crystal	symmetry	case	theory	remark	result	measured
AlAg	Fd-3m	(001)-oriented surface, film thickness 10.0 Å	HSE	-	work function φ 4.35 eV	-
Sr2MnO3Cl	P4/nmm	(100) surface, 7.7 Å film	GGA-PBEsol	-	net magnetic moment μ 0.57 μ_B/atom	-
Mg<sub>2</sub>SrI<sub>6</sub>	-	atomically thin sheet	HSE12s	-	electron affinity χ 2.66 eV	-
SrPd4Bi2	P42/mnm	-	GGA-PBEsol	-	minimum optical phonon frequency ω<sub>min</sub> at the Γ point (imaginary modes negative) 37.09 cm^-1	-
MnSe4Y2	Fd-3m	-	PET-OMat-S (machine-learned potential)	-	heat of formation -1.48 eV/atom	-
UCs<sub>2</sub>I<sub>6</sub>	P-3m1	-	GGA-PBEsol	-	net magnetic moment μ 0.22 μ_B/atom	-
Au<sub>2</sub>Sc<sub>2</sub>Mg	P4/mbm	(100)-oriented surface, film thickness 7.6 Å	r²SCAN	-	surface energy per unit area 1.54 J/m²	-
Nb<sub>13</sub>Ti<sub>3</sub>	Amm2	-	HSE	-	density of states within about 0.4 eV of the Fermi energy 1.176 states/eV per atom	-
Au<sub>4</sub>Mg<sub>6</sub>Sr	P-6m2	point defect O<sub>i</sub><sup>0</sup>, supercell size: 33 atoms	r²SCAN	-	maximum displacement of a host atom from its unrelaxed position 0.316 Å	-
PtTa	Pmma	(100)-oriented surface, film thickness 11.5 Å	HSE	-	calculated bandgap 0.00 eV	bulk PtTa (phase not stated): band gap 0 eV (a metal, no gap)
MoNb<sub>10</sub>	C2/m	(001)-oriented surface, film thickness 18.5 Å	r2SCAN+SOC	doubtful: it includes the strain energy of another functional's geometry	surface energy per unit area 2.53 J/m²	-
CuAg<sub>2</sub>Mg	I-4m2	(100)-oriented surface, film thickness 9.8 Å	r²SCAN	-	calculated bandgap 0.00 eV	-
ScCaSe<sub>2</sub>	R-3m	(10-10)-oriented surface, film thickness 3.4 Å	HSE	-	calculated bandgap 0.00 eV	-
Fe<sub>2</sub>BaC<sub>2</sub>	I4/mmm	-	SOGGA11	-	density of states within about 0.4 eV of the Fermi energy 0.762 states/eV per atom	-
AlInY<sub>2</sub>N<sub>4</sub>	Pm	point defect O<sub>i</sub><sup>0</sup>, supercell size: 32 atoms	HSE	-	maximum displacement of a host atom from its unrelaxed position 0.652 Å	-
Ra<sub>2</sub>AsI	R-3m	(11-20)-oriented surface, film thickness 4.9 Å	HSE	-	calculated lowest direct band-gap energy E<sub>dir</sub> 1.529 eV	-
Ga<sub>3</sub>RhCa<sub>3</sub>Ge<sub>2</sub>	P-62m	point defect Va<sub>Ga</sub><sup>0</sup>, supercell size: 27 atoms	r²SCAN	-	average displacement of first-nearest-neighbor atoms away from the defect site 0.075 Å; maximum displacement of a host atom from its unrelaxed position 0.196 Å	-
Ni<sub>3</sub>Pd<sub>3</sub>FeMn	Pmmm	-	GGA-PBEsol	-	net magnetic moment μ 1.18 μ_B/atom	-
Zn<sub>2</sub>Mg<sub>2</sub>Cu<sub>4</sub>Au	Imm2	-	r²SCAN	-	atomic volume 14.1 Å3/atom	-
YSrSe<sub>2</sub>F	P4/nmm	-	PET-MAD-S 1.6+D3(BJ) (machine-learned potential)	without LO-TO splitting	highest Γ-point phonon frequency 341 cm^-1	-
Al<sub>3</sub>Pt<sub>12</sub>Ta	P4/mmm	point defect Pt<sub>Al</sub><sup>0</sup> (site 2 of 2), relative to the pure elements, supercell of 32 atoms	r2SCAN+SOC	doubtful: it includes the strain energy of another functional's geometry	defect formation enthalpy ΔH<sub>f</sub> 3.05 eV	-
ordered Ta<sub>2.5</sub>Nb<sub>0.5</sub>Rh	P-4m2	point defect W<sub>Nb</sub>, substitution level 1/4	r²SCAN	-	cell parameter a 5.139 Å; c lattice constant 5.118 Å; average nearest-neighbor distance at the 14-coordinate dopant site 2.970 Å; atomic volume change ΔΩ/Ω<sub>0</sub> -0.422 %	-
La<sub>2</sub>PSe	C2/c	-	r²SCAN	-	atomic volume 28.2 Å3/atom	-
Al<sub>4</sub>Co<sub>3</sub>	R3m	(11-20)-oriented surface, film thickness 5.4 Å	r²SCAN	doubtful	work function φ 4.20 eV	-
PtRh<sub>2</sub>Ru	I4/mmm	(100)-oriented surface, film thickness 9.5 Å	HISS+SOC	-	work function φ 5.32 eV	-
Ca2PbI6	P-31m	sheet, 1 layer	MACE-MPA-0+D3(BJ) (machine-learned potential)	-	heat of formation -1.58 eV/atom	-
Ir<sub>2</sub>V	I4<sub>1</sub>/amd	-	PET-OMat-S (machine-learned potential)	-	C44 150.9 GPa; Poisson's ratio ν<sub>H</sub> in the Hill approximation 0.283; longitudinal wave velocity of the polycrystalline aggregate 5.339 km s⁻¹; v<sub>t</sub> (polycrystal) 2.938 km s⁻¹; Debye temperature (elastic) 403.6 K	-
chromium thiophosphate (CrPS<sub>4</sub>)	C2/m	atomically thin sheet, 2 monolayers	r2SCAN+rVV10	-	cleavage energy 0.30 J/m²	-
MnMoTa<sub>2</sub>	P4/mmm	(110)-oriented surface, film thickness 6.6 Å	GGA-PBEsol	-	net magnetic moment μ 0.20 μ_B/atom	-
Be<sub>2</sub>Ge<sub>2</sub>PAs<sub>3</sub>	C2	-	MACE-MPA-0+D3(BJ) (machine-learned potential)	-	bulk modulus B 91 GPa	-
ZnCoSr<sub>2</sub>O<sub>2</sub>Se<sub>2</sub>	Cm	point defect F<sub>O</sub> (next to 1 Zn), substitution level 1/8	r²SCAN	doubtful	net spin magnetization integrated over the cell 0.333 μ_B; maximum atom-resolved spin moment 2.214 μ_B	-
PtIrBa<sub>6</sub>	R-3	-	r2SCAN+SOC	-	density of states within about 0.2 eV of the Fermi energy 0.924 states/eV per atom	-